formula, system, method, IAO atomic charge at the Si centre [e], IAO-derived partial atomic charge on the Ge being displaced [e], new-bond Si–F Wiberg index
second intermediate in the cleavage of the Si–Ge bond of the SiGe cluster model Si(OH)₃-Ge(SiH₃)₃ by HF₂⁻ in aqueous solution, "3 further explicit waters, etchant at 1 mol/L, associative path; at this point: with the bond broken and a new group on the center", ωB97M-V/SMD//B3LYP-D4, 1.99, -0.59, 0.61